When SrAgNiAs2 (space group I-4m2) is calculated with DFT (PBEsol), the D(E) averaged from about 0.2 eV below to about 0.2 eV above E_F is 0.369 states/eV per atom, the modulus of rigidity (Hill average) is 29.84 GPa, the E_VRH is 79.70 GPa, the elastic stiffness coefficient c11 is 128.4 GPa, the elastic stiffness coefficient c12 is 51.88 GPa and the elastic stiffness coefficient c13 is 64.92 GPa.
We ran PW91 on a (0 0 1) slab of delta-HfN (thickness t = 11.3 Å) and found that its D(E) averaged from about 0.2 eV below to about 0.2 eV above E_F is 0.323 states/eV per atom.
We ran DFT-LDA on monoclinic Pd2HgCoO4 (space group C2/m) and found that its D(E) averaged from about 0.2 eV below to about 0.2 eV above E_F is 0.463 states/eV per atom.
We ran DFT (PBEsol) on a (1 1 1) slab of L12 Fe3Pt (thickness t = 4.2 Å) and found that its D(E) averaged from about 0.2 eV below to about 0.2 eV above E_F is 1.272 states/eV per atom, its spin polarization ratio near the Fermi energy is -63.61 % and its maximum local spin moment is 2.773 μ_B.